InGa₄PAs₄ (R3m, #160)
functional: DD-r2SCANH
theoretical direct gap E_g,dir: 0.929 eV